Relaxed structures from a DFT study of SiH3SiHSiH3 adsorbed on Si-terminated NbSi2(10-12) precovered with 13.7 Si per nm²

They can include metastable forms and reference structures, such as a clean host or a free molecule. Learned potentials proposed many of the starting structures, and made any amorphous part.

A slab (H7Nb27Si84), relaxed in rev-vdW-DF2 with the first 45 atoms held:
118
Lattice="14.3393 0 0 -4.658 10.7008 0 0 0 27.5" pbc="T T F"
Si 10.837 1.617 6
Si 6.56 2.243 6.037
Si -0.275 5.184 6
Si 9.787 5.81 6.037
Si 2.952 8.751 6
Si -1.325 9.377 6.037
Si 13.782 0.504 6.487
Si 2.67 4.071 6.487
Si 5.897 7.638 6.487
Nb 8.364 0.541 6.881
Si 4.105 1.081 6.863
Nb 11.592 4.108 6.881
Si 7.332 4.648 6.863
Nb 0.479 7.674 6.881
Si 10.559 8.215 6.863
Nb 0.284 2.986 7.313
Nb 3.511 6.553 7.313
Nb 6.738 10.12 7.313
Nb 1.702 0.082 7.744
Nb 4.929 3.648 7.744
Nb 8.156 7.215 7.744
Si 9.119 3.031 7.763
Si -1.993 6.598 7.763
Si 1.234 10.165 7.763
Si 12.238 1.901 8.138
Si 1.126 5.468 8.138
Si 4.353 9.035 8.138
Si 6.803 2.023 8.588
Si 2.526 2.649 8.626
Si 10.03 5.59 8.588
Si 5.753 6.216 8.626
Si -1.082 9.157 8.588
Si 8.981 9.783 8.626
Si 9.748 0.911 9.076
Si -1.364 4.478 9.076
Si 1.863 8.045 9.076
Nb 4.331 0.947 9.47
Si 0.071 1.487 9.451
Nb 7.558 4.514 9.47
Si 3.298 5.054 9.451
Nb 10.785 8.081 9.47
Si 6.525 8.621 9.451
Nb 10.589 3.393 9.901
Nb -0.523 6.96 9.901
Nb 2.704 10.526 9.901
Nb 11.998 0.481 10.34
Si 5.08 3.427 10.309
Nb 0.886 4.067 10.346
Si 8.325 7.015 10.329
Nb 4.113 7.63 10.305
Si -2.806 10.548 10.324
Si 8.212 2.292 10.676
Si 11.464 5.839 10.71
Si 0.318 9.42 10.713
Si 5.935 5.971 11.133
Si 2.779 2.436 11.173
Si 12.853 3.048 11.156
Si 1.729 6.651 11.172
Si 9.234 9.553 11.181
Si 4.941 10.184 11.167
Si 9.012 4.89 11.597
Si 5.722 1.34 11.669
Si -2.131 8.41 11.667
Nb 0.313 1.322 12.113
Si 10.388 1.918 12.092
Nb 3.529 4.95 12.056
Si -0.744 5.493 12.122
Nb 6.742 8.479 12.137
Si 2.543 9.041 12.162
Nb 3.335 0.24 12.436
Nb 6.58 3.795 12.403
Nb 9.762 7.345 12.526
Nb 7.976 0.929 12.88
Si 1.213 3.768 12.883
Nb 11.202 4.428 12.938
Si 4.235 7.475 12.892
Si 12.082 0.178 12.98
Nb 0.087 8.024 12.958
Si 7.462 6.144 13.068
Si 4.274 2.696 13.255
Si -3.571 9.69 13.358
Si 1.054 10.391 13.545
Si 12.784 2.481 13.553
Si 8.845 3.342 13.552
Si 1.704 6.022 13.699
Si -2.228 6.78 13.744
Si 5.135 10.042 13.803
Si 1.646 1.882 14.426
Si 8.421 8.721 14.374
Si 4.27 5.634 14.509
Si 5.982 7.617 14.617
Si 13.971 0.365 14.754
Si -1.509 9.777 14.751
Si 6.773 4.849 14.965
Si 8.958 6.247 15.052
Si 3.933 1.332 15.226
Si 0.785 4.107 15.269
Si 6.68 0.827 15.45
Si 8.842 1.801 15.379
Si 12.605 3.973 15.396
Si 1.293 7.79 15.367
Si 10.057 4.136 15.535
Si -1.103 7.658 15.669
Si 10.823 0.558 15.757
Si 2.386 5.741 16.136
Si 5.11 9.173 16.195
Si 12.84 1.702 16.419
Si 2.702 9.439 16.36
H -0.936 9.853 18.213
H 4.898 1.246 18.575
Si 2.185 9.405 18.662
Si 0.143 10.519 19.006
H 0.93 6.507 19.067
H 3.34 6.499 19.42
H 3.262 10.191 19.358
Si 2.081 7.272 19.637
H -0.236 10.476 20.451
H 1.861 7.429 21.108

A slab (H7Nb27Si84), relaxed in rev-vdW-DF2 with the first 45 atoms held:
118
Lattice="14.3393 0 0 -4.658 10.7008 0 0 0 27.5" pbc="T T F"
Si 10.837 1.617 6
Si 6.56 2.243 6.037
Si -0.275 5.184 6
Si 9.787 5.81 6.037
Si 2.952 8.751 6
Si -1.325 9.377 6.037
Si 13.782 0.504 6.487
Si 2.67 4.071 6.487
Si 5.897 7.638 6.487
Nb 8.364 0.541 6.881
Si 4.105 1.081 6.863
Nb 11.592 4.108 6.881
Si 7.332 4.648 6.863
Nb 0.479 7.674 6.881
Si 10.559 8.215 6.863
Nb 0.284 2.986 7.313
Nb 3.511 6.553 7.313
Nb 6.738 10.12 7.313
Nb 1.702 0.082 7.744
Nb 4.929 3.648 7.744
Nb 8.156 7.215 7.744
Si 9.119 3.031 7.763
Si -1.993 6.598 7.763
Si 1.234 10.165 7.763
Si 12.238 1.901 8.138
Si 1.126 5.468 8.138
Si 4.353 9.035 8.138
Si 6.803 2.023 8.588
Si 2.526 2.649 8.626
Si 10.03 5.59 8.588
Si 5.753 6.216 8.626
Si -1.082 9.157 8.588
Si 8.981 9.783 8.626
Si 9.748 0.911 9.076
Si -1.364 4.478 9.076
Si 1.863 8.045 9.076
Nb 4.331 0.947 9.47
Si 0.071 1.487 9.451
Nb 7.558 4.514 9.47
Si 3.298 5.054 9.451
Nb 10.785 8.081 9.47
Si 6.525 8.621 9.451
Nb 10.589 3.393 9.901
Nb -0.523 6.96 9.901
Nb 2.704 10.526 9.901
Nb 12.003 0.48 10.318
Si 5.082 3.427 10.307
Nb 0.889 4.068 10.345
Si 8.325 7.014 10.331
Nb 4.115 7.635 10.323
Si -2.805 10.549 10.316
Si 8.214 2.272 10.702
Si 11.464 5.839 10.707
Si 0.314 9.425 10.7
Si 12.856 3.048 11.104
Si 5.943 5.978 11.146
Si 2.793 2.441 11.171
Si 1.728 6.642 11.162
Si 9.242 9.544 11.173
Si 4.932 10.169 11.193
Si 9.004 4.888 11.609
Si -2.136 8.407 11.649
Si 5.752 1.336 11.671
Nb 0.323 1.325 12.122
Si 10.425 1.884 12.135
Nb 3.538 4.959 12.066
Si -0.745 5.505 12.12
Si 2.49 9.042 12.108
Nb 6.743 8.499 12.178
Nb 3.332 0.234 12.419
Nb 6.582 3.788 12.401
Nb 9.769 7.34 12.511
Si 12.241 0.222 12.89
Si 1.247 3.771 12.878
Si 4.215 7.486 12.921
Nb 0.079 8.031 12.917
Nb 7.998 0.849 12.963
Nb 11.2 4.44 12.953
Si 7.464 6.152 13.099
Si 4.282 2.691 13.254
Si -3.537 9.659 13.353
Si 12.832 2.584 13.463
Si 8.846 3.295 13.535
Si 0.998 10.431 13.561
Si 1.7 6.028 13.667
Si -2.223 6.804 13.753
Si 5.416 10.25 13.871
Si 8.475 8.66 14.388
Si 1.547 1.934 14.472
Si 4.352 5.619 14.533
Si 5.972 7.71 14.627
Si 13.979 0.303 14.735
Si -1.524 9.762 14.745
Si 6.742 4.745 14.932
Si 3.78 1.346 15.206
Si 8.736 6.262 15.209
Si 1.445 7.864 15.202
Si 3.269 9.487 15.218
Si 0.776 4.187 15.261
Si 12.594 3.996 15.388
Si 6.662 0.743 15.542
Si 8.74 1.922 15.504
Si 10 4.193 15.51
Si -0.99 7.67 15.639
Si 10.588 0.52 15.995
Si 2.446 5.819 16.131
Si 12.652 1.678 16.199
Si 5.18 9.005 16.542
H -3.744 9.468 17.365
H 2.254 2.397 17.764
H 8.343 8.894 18.08
Si 13.636 1.327 18.314
Si 9.536 9.742 18.387
H 0.798 4.115 18.703
Si 1.171 2.669 18.759
H 12.584 1.622 19.345
H 10.065 9.376 19.737
H 1.686 2.355 20.127

A slab (H7Nb27Si84), relaxed in rev-vdW-DF2 with the first 45 atoms held:
118
Lattice="14.3393 0 0 -4.658 10.7008 0 0 0 27.5" pbc="T T F"
Si 10.837 1.617 6
Si 6.56 2.243 6.037
Si -0.275 5.184 6
Si 9.787 5.81 6.037
Si 2.952 8.751 6
Si -1.325 9.377 6.037
Si 13.782 0.504 6.487
Si 2.67 4.071 6.487
Si 5.897 7.638 6.487
Nb 8.364 0.541 6.881
Si 4.105 1.081 6.863
Nb 11.592 4.108 6.881
Si 7.332 4.648 6.863
Nb 0.479 7.674 6.881
Si 10.559 8.215 6.863
Nb 0.284 2.986 7.313
Nb 3.511 6.553 7.313
Nb 6.738 10.12 7.313
Nb 1.702 0.082 7.744
Nb 4.929 3.648 7.744
Nb 8.156 7.215 7.744
Si 9.119 3.031 7.763
Si -1.993 6.598 7.763
Si 1.234 10.165 7.763
Si 12.238 1.901 8.138
Si 1.126 5.468 8.138
Si 4.353 9.035 8.138
Si 6.803 2.023 8.588
Si 2.526 2.649 8.626
Si 10.03 5.59 8.588
Si 5.753 6.216 8.626
Si -1.082 9.157 8.588
Si 8.981 9.783 8.626
Si 9.748 0.911 9.076
Si -1.364 4.478 9.076
Si 1.863 8.045 9.076
Nb 4.331 0.947 9.47
Si 0.071 1.487 9.451
Nb 7.558 4.514 9.47
Si 3.298 5.054 9.451
Nb 10.785 8.081 9.47
Si 6.525 8.621 9.451
Nb 10.589 3.393 9.901
Nb -0.523 6.96 9.901
Nb 2.704 10.526 9.901
Si 5.082 3.43 10.312
Nb 0.885 4.066 10.345
Si 8.327 7.016 10.325
Nb 4.111 7.627 10.305
Si -2.804 10.548 10.323
Nb 11.993 0.48 10.367
Si 8.211 2.298 10.672
Si 11.465 5.838 10.717
Si 0.32 9.423 10.712
Si 5.935 5.968 11.132
Si 2.78 2.435 11.172
Si 12.852 3.038 11.153
Si 1.728 6.645 11.172
Si 9.231 9.562 11.18
Si 4.945 10.193 11.159
Si 9.022 4.882 11.589
Si 5.718 1.347 11.667
Si -2.122 8.411 11.667
Nb 3.52 4.945 12.049
Nb 0.327 1.326 12.109
Si 10.37 1.931 12.085
Si -0.74 5.488 12.121
Nb 6.742 8.477 12.122
Si 2.544 9.033 12.154
Nb 3.341 0.238 12.431
Nb 6.576 3.803 12.413
Nb 9.774 7.347 12.519
Nb 7.965 0.934 12.868
Si 1.207 3.768 12.88
Si 4.287 7.47 12.893
Nb 11.202 4.426 12.954
Si 7.479 6.144 13.048
Nb 0.102 8.027 12.959
Si 11.956 0.153 13.11
Si 4.277 2.691 13.258
Si -3.577 9.699 13.35
Si 12.801 2.466 13.529
Si 1.057 10.4 13.543
Si 8.844 3.346 13.566
Si 1.705 6.014 13.705
Si -2.213 6.772 13.745
Si 4.939 9.847 13.753
Si 1.66 1.901 14.429
Si 8.409 8.732 14.362
Si 4.236 5.633 14.491
Si 14.001 0.386 14.748
Si 6.095 7.509 14.677
Si -1.513 9.777 14.743
Si 9.182 6.179 14.91
Si 6.824 4.952 15.015
Si 3.92 1.335 15.23
Si 8.891 1.732 15.321
Si 0.794 4.115 15.27
Si -1.694 3.908 15.405
Si 1.308 7.785 15.37
Si 6.705 0.816 15.461
Si 10.924 0.526 15.593
Si 10.118 4.068 15.567
Si -1.095 7.663 15.664
Si 5.155 9.169 16.119
Si 2.391 5.737 16.163
Si 2.747 9.427 16.342
Si 12.868 1.663 16.46
H -0.578 10.555 18.217
H 9.409 0.921 18.739
Si 2.368 9.482 18.662
H 7.216 1.935 18.933
H -0.565 8.233 18.933
Si 0.071 9.57 19.137
H 2.999 8.306 19.347
Si 8.055 0.776 19.364
H -0.166 10.006 20.547
H 8.209 0.817 20.85

A slab (H7Nb27Si84), relaxed in rev-vdW-DF2 with the first 45 atoms held:
118
Lattice="14.3393 0 0 -4.658 10.7008 0 0 0 27.5" pbc="T T F"
Si 10.837 1.617 6
Si 6.56 2.243 6.037
Si -0.275 5.184 6
Si 9.787 5.81 6.037
Si 2.952 8.751 6
Si -1.325 9.377 6.037
Si 13.782 0.504 6.487
Si 2.67 4.071 6.487
Si 5.897 7.638 6.487
Nb 8.364 0.541 6.881
Si 4.105 1.081 6.863
Nb 11.592 4.108 6.881
Si 7.332 4.648 6.863
Nb 0.479 7.674 6.881
Si 10.559 8.215 6.863
Nb 0.284 2.986 7.313
Nb 3.511 6.553 7.313
Nb 6.738 10.12 7.313
Nb 1.702 0.082 7.744
Nb 4.929 3.648 7.744
Nb 8.156 7.215 7.744
Si 9.119 3.031 7.763
Si -1.993 6.598 7.763
Si 1.234 10.165 7.763
Si 12.238 1.901 8.138
Si 1.126 5.468 8.138
Si 4.353 9.035 8.138
Si 6.803 2.023 8.588
Si 2.526 2.649 8.626
Si 10.03 5.59 8.588
Si 5.753 6.216 8.626
Si -1.082 9.157 8.588
Si 8.981 9.783 8.626
Si 9.748 0.911 9.076
Si -1.364 4.478 9.076
Si 1.863 8.045 9.076
Nb 4.331 0.947 9.47
Si 0.071 1.487 9.451
Nb 7.558 4.514 9.47
Si 3.298 5.054 9.451
Nb 10.785 8.081 9.47
Si 6.525 8.621 9.451
Nb 10.589 3.393 9.901
Nb -0.523 6.96 9.901
Nb 2.704 10.526 9.901
Nb 12.004 0.479 10.316
Si 5.081 3.427 10.308
Nb 0.889 4.068 10.344
Si 8.324 7.015 10.331
Nb 4.115 7.635 10.324
Si -2.805 10.549 10.316
Si 8.215 2.272 10.702
Si 11.464 5.839 10.705
Si 0.314 9.425 10.701
Si 12.856 3.05 11.104
Si 5.942 5.978 11.147
Si 2.793 2.441 11.173
Si 1.728 6.643 11.164
Si 9.243 9.543 11.172
Si 4.932 10.17 11.195
Si 9.002 4.889 11.609
Si -2.135 8.406 11.648
Si 5.752 1.336 11.674
Nb 0.322 1.325 12.119
Si 10.427 1.881 12.136
Nb 3.537 4.96 12.068
Si -0.745 5.504 12.118
Si 2.49 9.043 12.11
Nb 6.743 8.499 12.179
Nb 3.333 0.234 12.419
Nb 6.582 3.787 12.402
Nb 9.769 7.339 12.511
Si 12.244 0.223 12.884
Si 1.244 3.769 12.877
Nb 11.2 4.441 12.947
Si 4.217 7.488 12.924
Nb 0.08 8.031 12.918
Nb 8.001 0.848 12.964
Si 7.463 6.152 13.101
Si 4.281 2.691 13.256
Si -3.535 9.658 13.349
Si 12.828 2.582 13.465
Si 8.846 3.294 13.534
Si 0.999 10.432 13.564
Si 1.694 6.021 13.671
Si -2.224 6.803 13.752
Si 5.429 10.27 13.882
Si 8.475 8.656 14.39
Si 1.532 1.941 14.48
Si 4.347 5.618 14.534
Si 5.97 7.716 14.629
Si 13.978 0.297 14.728
Si -1.525 9.763 14.743
Si 6.738 4.745 14.932
Si 3.765 1.351 15.209
Si 8.733 6.26 15.213
Si 1.444 7.861 15.204
Si 3.275 9.481 15.216
Si 0.766 4.186 15.268
Si 12.578 4.013 15.372
Si 6.666 0.736 15.547
Si 8.746 1.913 15.501
Si 9.996 4.192 15.509
Si -0.992 7.671 15.638
Si 10.589 0.514 16.021
Si 2.441 5.813 16.137
Si 12.649 1.691 16.169
Si 5.176 8.994 16.555
H -3.722 9.586 17.452
Si -0.639 1.528 18.266
H 0.584 2.401 18.284
H 8.397 9.134 18.336
Si 9.627 9.966 18.509
H 11.689 3.665 19.475
H 10.909 1.377 19.719
Si 12.104 2.27 19.815
H -4.119 9.691 19.853
H 12.623 2.241 21.215
